First-principles data

ωB97X-D3(BJ) run on gas-phase ligand exchange Ir(CH2CHCHCH2)Cp + Al(CH3)3 → Ir(CH2CHCHCH2)(CH3) + Al(CH3)2Cp finished: first reactant's reacting Ir–C bond length = 2.19 Å, Mayer bond order (MBO) of the reactive Ir–C bond in the first reactant = 2.16, q_Hirshfeld(Ir) in the first reactant = 0.15 e, d(Al–C) of the reacting bond in the second reactant = 1.96 Å, MBO of the reacting Al–C bond in reactant 2 = 1.05, charge on the aluminum centre in the second reactant by Hirshfeld partitioning = 0.59 e
ωB97X-D3(BJ) run on the transition state of the gas-phase ligand exchange Ir(CH2CHCH2)(CO)3 + Zn(C2H5)2 → Ir(C2H5)(CO)3 + Zn(CH2CHCH2)(C2H5), singlet path finished: breaking Ir–C bond length = 2.15 Å, MBO of the breaking Ir–C bond = 0.77, breaking Zn–C bond length = 2.00 Å, MBO of the breaking Zn–C bond = 0.91, interatomic distance R(Ir-C) of the incipient bond = 3.02 Å, Mayer bond order of the forming Ir-C bond = 0.08
ωB97X-D3(BJ) run on reactant complex of the gas-phase ligand exchange Ir(CH2CHCHCH2)Cp + AlCl3 → Ir(CH2CHCHCH2)Cl + AlCpCl2, singlet finished: Ir–C separation for the bond that undergoes scission in the reaction = 2.20 Å, Ir-C Mayer bond order (bond broken by the reaction) = 2.27, Al–Cl separation for the bond that undergoes scission in the reaction = 2.15 Å, Al-Cl Mayer bond order (bond broken by the reaction) = 1.05, Ir-Cl bond distance (bond that forms during the reaction) = 3.73 Å, Mayer bond order of the Ir–Cl bond formed in the reaction = 0.00